Simulation summary

crystal & symmetry & system & method & remark & result \\
\hline
Cs6Pb5InBr18 & P-1 & (01-1) surface & r2SCAN+rVV10 & - & surface energy 0.24 J/m² \\
stannite Cu2HgGeS4 & I-42m & - & r²SCAN & - & bulk modulus B 77 GPa \\
Ir$_5$Pt$_6$Cu$_4$ & P$\bar{3}$m1 & (0001) slab & RPBE & - & E$_{ad}$ of H using RPBE -0.20 eV; OOH adsorption energy (RPBE) 3.36 eV; H adsorption energy minus OOH adsorption energy (RPBE) -3.56 eV \\
MgTaIrZn & F$\bar{4}$3m & - & r²SCAN & - & bulk modulus B 181 GPa \\
Cs$_{12}$Ag$_5$BiCuTa$_5$Te$_{24}$ & F222 & - & r²SCAN & - & magnetic moment per atom 0.00 μ_B/atom \\
CaBe$_3$O$_4$ & P$\bar{6}$2c & - & r²SCAN & - & average volume per atom 9.8 A^3/atom \\
CaNi$_3$ZnC & P6/mmm & - & r²SCAN & +1.39 eV and +2.08 eV on other faces & adsorption energy E$_{ads}$ of C at the r2SCAN level 1.85 eV \\
ordered Hf$_{0.5}$Zr$_{0.5}$O$_2$ & P2$_1$2$_1$2$_1$ & - & r²SCAN & - & bulk modulus B 216 GPa \\